| Formula | Case | Method | Remark | Result |
|---|---|---|---|---|
| the reaction O3* → O2* + O* on Ir(111) precovered with 2.5 Me-amd per nm² | 1.61 nm² cell, Me-amd: N,N'-dimethylacetamidinate | RPBE//rev-vdW-DF2 | an adsorbed state may be short-lived; no saddle was found on the path | energy of the proposed path's top above the separately adsorbed products 2.09 eV |
| the reaction SiH4* → SiH3* + H* on Ru(10-15) precovered with 5.9 Si per nm² | 1.35 nm² cell | rev-vdW-DF2 | this method missed its lab check on clean surfaces' barriers; no saddle was found on the path | energy of the proposed path's top above the separately adsorbed products 1.10 eV; energy of the proposed path's top relative to the gas-phase reactant -1.93 eV |
| reaction Si2H6* → 2 SiH3* on Ni/Si-terminated NiSi(111) precovered with 1.9 Me-amd per nm² | 1.54 nm² cell, Me-amd: N,N'-dimethylacetamidinate | RPBE//rev-vdW-DF2 | the layer rearranges into a higher form than its reference, and a lower one may exist; the search may have missed a lower arrangement of the layer; the barrier may be far too high, as the top wasn't joined to the reactant; getting through the layer probably has a higher barrier; no saddle, as the path falls straight to the products | energy of the proposed path's top above the separately adsorbed products 2.85 eV |
| bond scission in Si$_3$H$_8$* to give SiH$_3$SiH$_2$* and SiH$_3$* on Si-terminated Mo$_3$Si(110) with a pre-existing I adlayer of 5.9 atoms per nm² | 1.35 nm² of surface per periodic cell | optB88-vdW//rev-vdW-DF2 | the same calculation in rev-vdW-DF2 missed its lab check on clean surfaces' barriers; an adsorbed state may be short-lived; the layer rearranges into a higher form than its reference, and a lower one may exist; no saddle, and the path may rise further | energy of the proposed path's top above the separately adsorbed products 0.86 eV |
| N$_2$O(ads) → N$_2$(ads) + O(ads) on Mo(110) at a N(CH$_3$)$_2$ precoverage of 4.5 nm⁻² | 1.12 nm² of surface per periodic cell | optB88-vdW//rev-vdW-DF2 | the same calculation in rev-vdW-DF2 missed its lab check on clean surfaces' barriers; the barrier may be far too high, as the path may not begin at the reactant's lowest pose; the barrier may be far too high, as the top wasn't joined to the reactant; no saddle, as the path falls straight to the products | energy of the proposed path's top above the separately adsorbed products 3.70 eV |
| SiH$_2$I$_2$(a) → SiHI$_2$(a) + H(a) on Si-terminated NbSi$_2$(10$\bar{1}$2) predosed to a coverage of 6.5 Br atoms/nm² | 1.53 nm² of surface per periodic cell | RPBE//rev-vdW-DF2 | the surface itself rearranges; the layer rearranges into a higher form than its reference, and a lower one may exist; the barrier may be far too high, as the top wasn't joined to the reactant; no saddle, as the path falls straight to the products | energy of the proposed path's top above the separately adsorbed products 1.10 eV; energy of the proposed path's top relative to the gas-phase reactant 2.50 eV |
| reaction AlH(CH3)2* → AlH(CH3)* + CH3* on Al-terminated γ-TiAl(110) precovered with 17.5 Al per nm² | 1.37 nm² of surface per periodic cell | rev-vdW-DF2 | this method missed its lab check on clean surfaces' barriers; the barrier may be far too high, as the top wasn't joined to the reactant; no saddle, as the path falls straight to the products | energy of the proposed path's top above the separately adsorbed products 0.32 eV; energy of the proposed path's top relative to the gas-phase reactant -0.99 eV |
| reaction SiH$_3$Cl* → SiH$_3$* + Cl* on Ni-terminated δ-Ni$_2$Si(100) (axes b < a < c) precovered with 5.7 CO per nm² | 1.05 nm² of surface per periodic cell | RPBE//rev-vdW-DF2 | the layer rearranges into a higher form than its reference, and a lower one may exist; the barrier may be too high, as the path starts above the reactants' lowest state; no saddle was found on the path | energy of the proposed path's top above the separately adsorbed products 0.99 eV |